Calculated properties

r2SCAN+rVV10 predicts that PuH2Cl6 in C2/c, no. 15 has a hole mass along an axis tilted 4° from [10−1] of 6.4 m_e, a hole effective mass along [010] of 32 m_e and an effective mass of holes at 30° to the ab-plane normal of 33 m_e.
r2SCAN+rVV10 gives NbS2I2 in C2/m, no. 12 a hole effective mass along [010] of 1.5 m_e, a hole mass along an axis tilted 9° from [101] of 1.9 m_e and a hole mass along an axis tilted 7° from [10−1] of 7.8 m_e.
r2SCAN+rVV10 predicts that C2H7N4NaO2 in Pnma has a hole effective mass along [010] of 5.8 m_e and a hole effective mass along [100] of 8.0 m_e.
r2SCAN predicts that barium nonahydridorhenate in P63/mmc, no. 194 has a valence-band hole effective mass within the ab plane of 1.5 m_e and a c-axis hole mass m_h,c of 0.91 m_e.
r2SCAN+rVV10 gives C10H14MgN4O8 in P-1, no. 2 a hole mass along an axis tilted 7° from [11−1] of 8.7 m_e and a hole mass along an axis tilted 4° from [1−10] of 16 m_e.
r2SCAN+U gives Sr2CoMoO6 in P21/c, no. 14 a hole mass 23° off the bc-plane normal of 4.4 m_e, a hole effective mass along [010] of 6.7 m_e and a hole mass along an axis tilted 4° from [10−1] of 30 m_e.
r2SCAN gives NaBa4B10O18ClF2 in P21/c, no. 14 a hole effective mass at 6° from the a axis of 3.1 m_e, a hole effective mass along [010] of 8.0 m_e and an effective mass of holes at 6° to the ab-plane normal of 18 m_e.
r2SCAN+rVV10 gives YMgInSe3 in Cmcm a hole effective mass along [100] of 0.65 m_e, a c-axis hole mass m_h,c of 0.86 m_e and a hole effective mass along [010] of 1.4 m_e.